Computed values

crystal, symmetry, theory, formation energy per atom [eV atom⁻¹], measured
tetragonal NbPt3Ti, I4mm, DFT-PBEsol, -0.74, -
monoclinic As3Ga7O18, P2/m, r2SCAN+rVV10, -1.81, -
monoclinic CuErO6Y2, C2/m, DFT-r2SCAN, -3.07, -
CaSiO3, Cmcm, DFT-r2SCAN, -3.26, "CaSiO3 (phase not stated): formation enthalpy -1634.9 kJ/mol (single crystal, 298 K)"